Calculations on the (100) surface of Ca2CdAs2 (Cmc21) (8.6 Å film) with GAM (remark: doubtful: it includes the strain energy of another functional's geometry) yield a specific surface energy of 0.71 J/m^2.
Calculations on a (100) slab of cherepanovite (RhAs) (film thickness 11.2 Å) with r2SCAN meta-GGA yield a work function φ of 4.99 eV.
With r2SCAN meta-GGA, we obtain for antimony on the sulfur site (site 2 of 10) in triclinic InZn₃AgS₅ (P1) (1/20 substitution) a substitution energy of 2.85 eV.
Calculations on the (010) surface of Mn2SbVO6 (P21/c) (5.4 Å film) with PBEsol+DMFT (remark: not the ground state) yield a calculated bandgap of 2.85 eV.
Calculations on triclinic IrSc₂Lu₄O₁₂ (P1) with HSE06 hybrid DFT yield an atomic volume of 12.3 Å3/atom.
Calculations on monoclinic TiSn₂S₄Se₂ (C2/m) with vdW-DF-C09 yield an atomic volume of 22.6 Å3/atom.
With DFT-LDA, we obtain for tantalum on the titanium site in a sheet of TiS₂ (x_Ta = 25%) an electronic DOS in a window of about ±0.4 eV centered on the Fermi energy of 0.378 states/eV per atom.
Calculations on 1T-NbSe2 (P-3m1) with BEEF-vdW yield an electronic DOS in a window of about ±0.4 eV centered on the Fermi energy of 0.569 states/eV per atom.
With r2SCAN meta-GGA, we obtain for Te substituting for I in SrAcO2I (I4mm) (1 in 5) a total magnetization of the cell of 1 μ_B and a largest atomic spin magnetic moment of 0.392 μ_B.
Calculations on a thin film exposing the (001) face of NiCoFe (around 11 Å in thickness, indices relative to the ordered structure's axes, outermost Fe exchanged for Mn) with HISS yield a largest atomic spin magnetic moment of 4.281 μ_B.
With GGA-PBEsol, we obtain for a neutral Ta-on-Nb antisite (site 1 of 3) in TaNb7 (I4/mmm) (32-atom cell) an electronic DOS in a window of about ±0.4 eV centered on the Fermi energy of 1.386 states/eV per atom.
With r2SCAN meta-GGA, we obtain for palladium on the vanadium site in L12 Ir₃V (1/8 substitution) a substitution energy of 2.81 eV.
Calculations on a nanosheet of monoclinic Ga₂In₂Se₃Te (Pm) (layer number N = 1) with PBEsol+D3(BJ) (remark: doubtful: it includes the strain energy of another functional's geometry) yield a formation enthalpy of -0.28 eV/atom.
With optB86b-vdW, we obtain for a thin film exposing the (101) face of MoW₂ (slab thickness ca. 12 Å, Miller indices {310} referred to the underlying cubic lattice) a work function φ of 4.32 eV.
With GGA-PBEsol, we obtain for LuAlO3 (Imma) a calculated max. energy gap near E_F of 4.505 eV and a calculated energy separation between the highest filled and lowest empty states of 4.505 eV.
With HSE06 hybrid DFT, we obtain for indium on the palladium site in hexagonal SnPdAg₂ (P6̄m2) (1/9 substitution) (remark: doubtful) a substitution energy of -1.24 eV.